clean Mo(110), reaction [C4H9O3P]H* + Hf(NMe2)4 → [C4H9O3P]Hf(NMe2)3* + HNMe2 (Hf(NMe2)4 = tetrakis(dimethylamido)hafnium) at a full inhibitor layer of butylphosphonic acid (bound by BuPO3H2 → PC4H10O3* + ½ H2; 5.9 per nm²), less one molecule per cell,, in-plane cell area 1.54 nm², pressure of the gas 10 Pa; transition-state theory on r2SCAN+rVV10 (remark: not checked against measurements; a structure isn't fully relaxed; from a constrained structure, not a true saddle; the reference layer relaxed to a lower form; with estimated vibrations); Arrhenius activation energy of the reaction from the adsorbed state at 250 °C 3.99 eV; log10 of the prefactor of the reaction from the adsorbed state in s⁻¹ at 250 °C 9.1; lg(k/s⁻¹) for the reaction starting from the adsorbed state, 250 °C -29.4; log10 γ (γ = reaction probability per collision) at 250 °C -43.5
amorphous Al$_2$O$_3$ with 7.2 OH/nm², reaction O-H* + AlMe3 → O-AlMe2* + CH4 (AlMe3 = trimethylaluminium) at a full inhibitor layer of (dimethylamino)trimethylsilane (bound by SiMe3(NMe2) + H* → SiC3H9* + C2H7N; 2.7 per nm²), less one molecule per cell,, in-plane cell area 1.11 nm², pressure of the gas 10 Pa; transition-state theory on r2SCAN+rVV10 (remark: not checked against measurements; one patch of a glass that a learned potential made; the slab has a lower form; with estimated vibrations); Arrhenius activation energy of the reaction from the adsorbed state at 250 °C 0.16 eV; log10 of the prefactor of the reaction from the adsorbed state in s⁻¹ at 250 °C 13.1; lg(k/s⁻¹) for the reaction starting from the adsorbed state, 250 °C 11.5; log10 k$_r$ (reverse reaction, k$_r$ in s⁻¹) at 250 °C -7.0; E$_a$,des of the gaseous product at 250 °C (Arrhenius) 0.13 eV; log10 of the pre-exponential factor for product desorption in s⁻¹ at 250 °C 13.1
amorphous SiO$_2$ with 4.1 OH/nm², reaction [CO2]H* + RuO4 → [CO2]ORuO2(OH)* at a full inhibitor layer of HCOOH (bound by HCOOH + OH* → CHO2* + H2O; 4.1 per nm²), in-plane cell area 1.45 nm², pressure of the gas 10 Pa; transition-state theory on HSE06-D3(BJ)//r2SCAN+rVV10 (remark: not checked against measurements; an unconfirmed saddle; one patch of a glass that a learned potential made; the slab has a lower form; with estimated vibrations); Arrhenius activation energy of the reaction from the adsorbed state at 250 °C 0.81 eV; lg(k/s⁻¹) for the reaction starting from the adsorbed state, 250 °C 3.3; log10 k$_r$ (reverse reaction, k$_r$ in s⁻¹) at 250 °C -19.7; log10 γ (γ = reaction probability per collision) at 250 °C -6.5
clean Ru(0001), reaction C2H3O2* + H2O → AcOH + OH* at a full inhibitor layer of acetic acid (bound by AcOH → C2H3O2* + ½ H2; 7.6 per nm²), in-plane cell area 1.57 nm², pressure of the gas 10 Pa; transition-state theory on r2SCAN+rVV10 (remark: this method missed its lab check on layers' densities and losses; includes a rearrangement of the surface); Arrhenius activation energy of the reaction from the adsorbed state at 250 °C 1.24 eV; log10 of the prefactor of the reaction from the adsorbed state in s⁻¹ at 250 °C 13.7; lg(k/s⁻¹) for the reaction starting from the adsorbed state, 250 °C 1.8
amorphous Si3N4 with 4.3 NH2 and 4.3 NH per nm², reaction [C4H7O2]* + Mo(CO)6 → [C4H7O2]Mo(CO)5* + CO at a full inhibitor layer of butanoic acid (bound by nPrCOOH + NH2* → C4H7O2* + NH3; 4.3 per nm²), 1.16 nm² cell, gas at 10 Pa; transition-state theory on optB88-vdW//r2SCAN+rVV10 (remark: not checked against measurements; its edge-sharing tetrahedra may be unusually reactive; one patch of a glass that a learned potential made; the slab has a lower form; with estimated vibrations); Arrhenius activation energy of the reaction from the adsorbed state at 250 °C 1.29 eV; lg(k/s⁻¹) for the reaction starting from the adsorbed state, 250 °C -0.2; log10 k$_r$ (reverse reaction, k$_r$ in s⁻¹) at 250 °C 7.6; log10 γ (γ = reaction probability per collision) at 250 °C -11.3
clean (100) surface of TiN, reaction RuO4 → RuO4* (between the inhibitors) at a full inhibitor layer of acetylacetone (enol) (bound by Hacac → C5H7O2* + ½ H2; 3.4 per nm²), in-plane cell area 1.78 nm², pressure of the gas 10 Pa; transition-state theory on r2SCAN+rVV10 (remark: not checked against measurements; each molecule is taken to wait as the bound ion; from a constrained structure, not a true saddle; its electronic state is in doubt; the adsorbed precursor is ionized, so this holds only at about one per cell; the top may be a constrained point on the way into the layer; with estimated vibrations); Arrhenius activation energy of the reaction from the adsorbed state at 250 °C 0.81 eV; log10 of the prefactor of the reaction from the adsorbed state in s⁻¹ at 250 °C 12.1; lg(k/s⁻¹) for the reaction starting from the adsorbed state, 250 °C 4.3
disordered RuO$_2$ on Ru(0001) with an OH density of 3.8 nm⁻² (ruthenium native-oxide model), reaction O-H* + HfCl4 → O-HfCl3* + HCl, in-plane cell area 1.57 nm², pressure of the gas 10 Pa; transition-state theory on rev-vdW-DF2//r2SCAN+rVV10 (remark: this method missed its lab check on sticking probabilities; a structure isn't fully relaxed; includes a change of the surface's moments; its electronic state is in doubt; one patch of a glass that a learned potential made; with estimated vibrations); Arrhenius activation energy of the reaction from the adsorbed state at 250 °C 0.95 eV; lg(k/s⁻¹) for the reaction starting from the adsorbed state, 250 °C 2.7
amorphous TiO$_2$ with 4.1 OH/nm², reaction MoO2(acac)2 → MoO2(acac)* + acac* (MoO2(acac)2 = bis(acetylacetonato)dioxomolybdenum), in-plane cell area 1.46 nm², pressure of the gas 10 Pa; transition-state theory on HSE06-D3(BJ)//r2SCAN+rVV10 (remark: r2SCAN+rVV10 missed its lab check on sticking probabilities; a higher saddle may lie on the way; a lower, reacted state exists; an unconfirmed saddle; an upper limit; one patch of a glass that a learned potential made); Arrhenius activation energy of the reaction from the adsorbed state at 250 °C 0.69 eV; lg(k/s⁻¹) for the reaction starting from the adsorbed state, 250 °C 5.4; log10 k$_r$ (reverse reaction, k$_r$ in s⁻¹) at 250 °C 3.8; log10 of the site-normalised forward rate (s⁻¹) at 250 °C, reverse step neglected 4.1
bare W(110), reaction Mo(CO)6 → Mo(CO)6* (between the inhibitors) at a full inhibitor layer of isopropanol (bound by iPrOH → C3H7O* + ½ H2; 4.0 per nm²), 1.48 nm² cell, gas at 10 Pa; transition-state theory on r2SCAN+rVV10 (remark: not checked against measurements; from a constrained structure, not a true saddle; the inhibitors move aside, over an unknown barrier; the top may be a constrained point on the way into the layer; with estimated vibrations); Arrhenius activation energy of the reaction from the adsorbed state at 250 °C 1.13 eV; log10 of the prefactor of the reaction from the adsorbed state in s⁻¹ at 250 °C 10.4; lg(k/s⁻¹) for the reaction starting from the adsorbed state, 250 °C -0.5; log10 k$_r$ (reverse reaction, k$_r$ in s⁻¹) at 250 °C -24.2; log10 γ (γ = reaction probability per collision) at 250 °C -13.7
amorphous HfO$_2$ with 6.7 OH/nm², reaction O-H* + Ru(EtCp)2 → O-Ru(EtCp)* + EtCpH (Ru(EtCp)2 = bis(ethylcyclopentadienyl)ruthenium) at a full inhibitor layer of butanethiol (bound by BuSH + OH* → C4H9S* + H2O; 3.3 per nm²), less one molecule per cell,, in-plane cell area 1.19 nm², pressure of the gas 10 Pa; transition-state theory on HSE06-D3(BJ)//r2SCAN+rVV10 (remark: not checked against measurements; a lower path may exist; one patch of a glass that a learned potential made; with estimated vibrations); Arrhenius activation energy of the reaction from the adsorbed state at 250 °C 2.41 eV; lg(k/s⁻¹) for the reaction starting from the adsorbed state, 250 °C -10.7; log10 k$_r$ (reverse reaction, k$_r$ in s⁻¹) at 250 °C 5.4; log10 of the site-normalised forward rate (s⁻¹) at 250 °C, reverse step neglected -14.9
pristine Ge(100) with tilted dimers in a p(2×2) arrangement, reaction SiH2Cl2 → SiH2Cl* + Cl*, in-plane cell area 1.28 nm², pressure of the gas 10 Pa; transition-state theory on r2SCAN+rVV10 (remark: this method missed its lab check on sticking probabilities; a lower path may exist); Arrhenius activation energy of the reaction from the adsorbed state at 250 °C 0.30 eV; log10 of the prefactor of the reaction from the adsorbed state in s⁻¹ at 250 °C 11.9; lg(k/s⁻¹) for the reaction starting from the adsorbed state, 250 °C 9.0; log10 k$_r$ (reverse reaction, k$_r$ in s⁻¹) at 250 °C 0.4; log10 of the site-normalised forward rate (s⁻¹) at 250 °C, reverse step neglected 1.3
clean Cu(111), reaction Hf(NMe2)4 → C8H23HfN4* + H* (by C-H scission; Hf(NMe2)4 = tetrakis(dimethylamido)hafnium) at a full inhibitor layer of 1,2,4-triazole (bound by triazole → C2H2N3* + ½ H2; 5.4 per nm²), less one molecule per cell,, in-plane cell area 1.48 nm², pressure of the gas 10 Pa; transition-state theory on r2SCAN+rVV10 (remark: not checked against measurements; the inhibitors move aside, over an unknown barrier; with estimated vibrations); Arrhenius activation energy of the reaction from the adsorbed state at 250 °C 0.52 eV; log10 of the prefactor of the reaction from the adsorbed state in s⁻¹ at 250 °C 13.1; lg(k/s⁻¹) for the reaction starting from the adsorbed state, 250 °C 8.1; log10 k$_r$ (reverse reaction, k$_r$ in s⁻¹) at 250 °C 3.3; log10 γ (γ = reaction probability per collision) at 250 °C -0.3
bare C54 TiSi$_2$(001) surface, reaction [C4H9O3P]* + Ru(tmm)(CO)3 → [C4H9O3P]Ru(tmm)(CO)2* + CO (Ru(tmm)(CO)3 = tricarbonyl(trimethylenemethane)ruthenium) at a full inhibitor layer of butylphosphonic acid (bound by BuPO3H2 → PC4H10O3* + H*; 3.8 per nm²), in-plane cell area 1.57 nm², pressure of the gas 10 Pa; transition-state theory on optB88-vdW//r2SCAN+rVV10 (remark: not checked against measurements; the slab has a lower form; with estimated vibrations); Arrhenius activation energy of the reaction from the adsorbed state at 250 °C 2.08 eV; lg(k/s⁻¹) for the reaction starting from the adsorbed state, 250 °C -8.6; log10 k$_r$ (reverse reaction, k$_r$ in s⁻¹) at 250 °C 11.0; log10 γ (γ = reaction probability per collision) at 250 °C -18.1